Formula; Symmetry; System; Method; Remark; Result
reaction MoCp(CO)2* → Mo(CO)2* + (Cp)* on Mo(110) precovered with 11.4 O per nm²; -; 1.75 nm² surface supercell; harmonic transition-state theory on r²SCAN+rVV10//rev-vdW-DF2; "the same calculation in rev-vdW-DF2 missed its lab check on clean surfaces' barriers; the layer rearranges into a higher form than its reference, and a lower one may exist; the layer has a lower arrangement that the search missed; the barrier may be far too high, as the path may not begin at the reactant's lowest pose"; log10 of the backward rate constant in s⁻¹ (300 °C, per site at unit coverages) -7.7
InGaZnO₄ (IGZO); P2/m; Ga vacancy, Ga and Zn ordered in rows, charge 0, spin 1/2, about C1 symmetry, nucleus: In with 6 O at 2.13 to 2.22 Å, 4.74 Å from the atom with the most spin; HSE06; the state is in doubt; net spin on the atom (in its Voronoi cell) 0.000 electrons
otherwise clean Si(001)-2×1; -; reaction I* + H* → HI(g) (recombinative desorption) at the two atoms of one dimer (Si-I and Si-H), 2.36 nm² cell; r²SCAN+rVV10; "this method missed its lab check on barriers; no saddle was found"; activation barrier 3.04 eV
180° domain wall of (100) orientation in HfO₂ in its polar orthorhombic Pca2_1 structure; -; keeping the tetragonal pattern, polar layers in register, biaxial ε = -3% transverse to the polar axis; HSE06 on r²SCAN+rVV10 geometries; not checked against measurements; "theoretical band gap (of a single domain, on the supercell's k-mesh) 6.0 eV; theoretical band gap (with the walls, on the supercell's k-mesh) 5.9 eV; valence band edge relative to a single domain's 0.03 eV; conduction band edge relative to a single domain's -0.09 eV"
single Ru atom adsorbed on Cu(111); -; -; RPBE; the same calculation in r2SCAN+rVV10 missed its lab check on metal adatoms; adsorption energy from the free atom (negative if bound) -2.733 eV
the reaction Al(C2H5)(acac)* → Al(acac)* + C2H5* on Al/Co-terminated CoAl(110); -; acac: acetylacetonate; harmonic transition-state theory on RPBE//rev-vdW-DF2; the program warned about an electronic state; "log10 of the forward rate constant in s⁻¹ (200 °C) 13.0; log10 of the forward rate constant in s⁻¹ (300 °C) 13.1; log10 of the forward rate constant in s⁻¹ (400 °C) 13.1"
amorphous Al2O3 on amorphous SiO2; -; "Al atom (bonded to 4 O at 1.70 to 1.85 Å; 2.9 Å from the defect's centre; 3.1 Å into the amorphous Al2O3 from the interface) at an O vacancy with added H (charge +3; 1.9 Å into the amorphous Al2O3 from the interface) in a stack"; PBEsol ΔSCF on HSE06 geometries; "atoms' shifts narrowly missed their lab check; one small model of the interface; includes a wider rearrangement of the stack; atoms move off their sites; the passivant doesn't stay bonded at the defect; the frozen core made Al's shifts 12% off in test molecules"; "core-level Al 2p binding-energy shift (relative to the same atom without the defect) 1.53 eV; initial-state part of the Al 2p shift (relative to the same atom without the defect) 1.59 eV; final-state (screening) part of the Al 2p shift (relative to the same atom without the defect) -0.06 eV"
a-InGaZnO (In:Ga:Zn = 4:2:3); -; "Zn atom (bonded to 4 O; to 5 O without the defect; 3.46 Å from the defect) at an O vacancy holding two H (charge +2; as one H on metal and a hydroxyl; the missing O was bonded to 1 In, 1 Ga and 2 Zn; nearest metals Ga at 1.8 Å, Zn at 2.1 Å, In at 2.5 Å, Zn at 2.9 Å and Zn at 3.5 Å)"; r²SCAN; "not checked against measurements; a learned potential made the glass; without the cell's charged background, about 0.2 eV higher per unit of positive charge; with the core hole its sign may differ"; "initial-state Zn 1s binding-energy shift (relative to its element's mean in the defect-free film) 0.14 eV; initial-state Zn 1s binding-energy shift (relative to the same atom without the defect) 0.20 eV"
amorphous In-Ga-Zn oxide (In:Ga:Zn = 2:1:2); -; O atom (neighbours Zn at 1.94 Å (which has 4 O), Zn at 2.05 Å (4 O), In at 2.15 Å (6 O), In at 2.21 Å (5 O)), defect-free, quenched sample 4, 1 eV broadening, energy scale calibrated to ZnO's measured peak; r²SCAN with a full core hole; "not checked against measurements; a learned potential made the glass"; "peak cross-section of the O K-edge absorption (1st of 2 peaks) 0.81 Mb; peak cross-section of the O K-edge absorption (2nd of 2 peaks) 1.09 Mb"
dehydrated a-SiO₂ surface carrying free OH groups (1.4 per nm²) alongside strained, exposed Si atoms; -; "O atom (in C3H9HfO3; bonded to C and Hf, and to Si of the surface) of reacted Hf(OMe)4 (split into C3H9HfO3 (on O and Si) and CH3O (on Si)), surface coverage 0.69 nm⁻²"; r²SCAN ΔSCF on r²SCAN+rVV10 geometries; "not checked against measurements; one small patch, and a learned potential made the glass; the surface is metastable, as it has a lower form; other products may be lower"; "core-level O 1s binding-energy shift (relative to O bonded to C and Hf in gaseous Hf(OMe)4) 2.19 eV; initial-state part of the O 1s shift (relative to O bonded to C and Hf in gaseous Hf(OMe)4) 2.56 eV; final-state (screening) part of the O 1s shift (relative to O bonded to C and Hf in gaseous Hf(OMe)4) -0.37 eV"
amorphous In-Ga-Zn oxide (In:Ga:Zn = 4:1:1); -; "In atom (neighbours O at 2.08, 2.13, 2.19 and 2.22 Å; H at 1.80 Å; nearest metal Zn at 3.04 Å; 1.8 Å from the defect) at an O vacancy holding one H (charge +1; as H on metal; the missing O was bonded to 2 In, 1 Ga and 1 Zn; nearest metals In at 2.1 Å, Ga at 2.1 Å, In at 2.2 Å, Zn at 2.4 Å and Zn at 3.4 Å)"; r²SCAN; "not checked against measurements; a learned potential made the glass; without the cell's charged background, about 0.2 eV higher per unit of positive charge; with the core hole its sign may differ"; "initial-state In 1s binding-energy shift (relative to its element's mean in the defect-free film) 0.46 eV; initial-state In 1s binding-energy shift (relative to the same atom without the defect) 0.23 eV"
CH₃CN adsorbed on the Ni/Si-terminated NiSi(111) surface; -; -; optB88-vdW//rev-vdW-DF2; the same calculation in rev-vdW-DF2 missed its lab check on binding energies; "harmonic free energy of adsorption at 10 Pa (200 °C) -0.48 eV; harmonic free energy of adsorption at 10 Pa (300 °C) -0.21 eV; harmonic free energy of adsorption at 10 Pa (400 °C) 0.07 eV"
wurtzite Al0.67Sc0.33N with Ga on 16.7% of the cation sites; -; stress-free, one quasi-random Al24Sc16Ga8N48 cell; GGA-PBEsol; -; longitudinal sound speed along c at open circuit 7.98 km/s
substitutional F at the O site in a-InGaZnO with In:Ga:Zn = 10:1:1; -; O site, d(In–O) = 2.01, 2.12, 2.14 Å in the defect-free cell, E_F = E_CBM, chemical potentials from ½F₂ and ½O₂; DD-PBE0; "a learned potential made the glass; not checked against measurements; one site in one model"; "formation energy (charge +1) -1.12 eV; formation energy (charge -1) -0.04 eV"
the gas-phase dissociative electron attachment e⁻ + C3H8 → nPr⁻ + H; -; parent molecule: propane; r²SCAN-D4//ωB97X-D3(BJ); not checked against measurements; thermochemical threshold energy at 0 K 4.27 eV
Me-amd adsorbed on Al-terminated θ-CuAl2(001) precovered with 10.9 Al per nm²; -; 1.46 nm² cell, Me-amd: N,N'-dimethylacetamidinate; RPBE//rev-vdW-DF2; the same calculation in rev-vdW-DF2 missed its lab check on clean surfaces; "formation energy (against CH4(g), NH3(g) and H2(g)) 4.11 eV; change in adsorption energy from the clean surface (positive if weaker) 0.04 eV"
the gas-phase dissociative ionization e⁻ + cyclohexanone → C6H9O⁺ (SMILES O=C1[CH]CCCC1) (rearranged) + H + 2 e⁻; -; -; r²SCAN-D4//ωB97X-D3(BJ); -; thermochemical threshold energy at 0 K 10.99 eV
the reaction NH3* + Cl* → NH2* + HCl* on Si-terminated NiSi2(111); -; -; r²SCAN+rVV10//rev-vdW-DF2; "the same calculation in rev-vdW-DF2 missed its lab check; a lower minimum lies just before the saddle; the top lies below the separated reactants or products"; activation barrier from the separately adsorbed reactants 1.21 eV
the reaction SiH2Br* → SiHBr* + H* on Si-terminated tetragonal MoSi2(112); -; -; harmonic transition-state theory on rev-vdW-DF2; this method missed its lab check on barriers; "log10 of the forward rate constant in s⁻¹ (200 °C) 6.2; log10 of the forward rate constant in s⁻¹ (300 °C) 7.3; log10 of the forward rate constant in s⁻¹ (400 °C) 8.1; log10 of the backward rate constant in s⁻¹ (300 °C, per site at unit coverages) 4.6"
the reaction CCHCHCHC* → CHCHCHC* + C* on Ru(0001); -; -; optB88-vdW//rev-vdW-DF2; the same calculation in rev-vdW-DF2 missed its lab check; activation barrier from the adsorbed reactant 1.66 eV
amorphous Si₃N₄, surface groups: 4.3 NH₂/nm² + 4.3 NH/nm²; -; "reaction WF6 → WF5* + F* at a full inhibitor layer of acetylacetone (enol) (bound by Hacac + NH2* → C5H7O2* + NH3; 3.4 per nm²), 1.16 nm² surface unit cell"; HSE06-D3(BJ)//r²SCAN+rVV10; "not checked against measurements; from a constrained structure, not a true saddle; its edge-sharing tetrahedra may be unusually reactive; one patch of a glass that a learned potential made; the slab has a lower form"; "transition-state energy (relative to the separated reactants) 1.35 eV; activation barrier (from the adsorbed state) 1.69 eV; shift of the transition-state energy by the inhibitor (inhibited less uninhibited surface, each at its best site) 1.84 eV"
Si–O cleavage reaction of Si(OH)₃-OH with H₂PO₄⁻ (solvent: water); -; associative pathway, 3 additional explicit waters, etchant concentration 1 mol/L; PBE0-D3(BJ)/SMD//B3LYP-D4; this method missed its lab check; "Gibbs energy of the reactant complex relative to the separated reactants (25 °C) 2.8 kJ/mol; Gibbs energy of the first transition state relative to the separated reactants (Si-O forms and H transfer, 25 °C) 55.8 kJ/mol; Gibbs energy of the intermediate relative to the separated reactants (adduct, 25 °C) 45.8 kJ/mol; Gibbs energy of the second transition state relative to the separated reactants (Si-O breaks, 25 °C) 54.2 kJ/mol; Gibbs energy of the product complex relative to the separated reactants (25 °C) -3.9 kJ/mol"
a-SiN:H ([H] = 20 at.%, cell composition Si₄₄N₆₂H₂₆); -; reaction Si-H + H2 → Si-H + H2 of one molecule with one Si-H bond, at one 1.45 Å bond picked as typical, with the attacked Si bonded to 1 H and 3 N, and the leaving H to 1 Si, at the transition state; r²SCAN+rVV10; "the glass is a bond-switching model; a higher saddle may lie on the way"; "imaginary wavenumber with the rest of the glass held still 547 cm-1; distance from the attacked Si to the leaving H 1.69 Å; distance from the attacked Si to the molecule's attacking H 1.54 Å; distance from the molecule's attacking H to the transferred H 1.89 Å; distance from the leaving H to the transferred H 0.90 Å"
AlN (aluminum nitride); -; Al vacancy, charge -1, spin 1, about Cs symmetry, nucleus: N with 3 Al at 1.87 to 1.89 Å, with the most spin, mean of 2 alike; r²SCAN on HSE06 geometries; in a test radical the isotropic part was over 25% off the all-electron value; "isotropic ¹⁴N hyperfine coupling a 24.3 MHz; axial ¹⁴N hyperfine coupling b (A∥ = a + 2b) 16.9 MHz"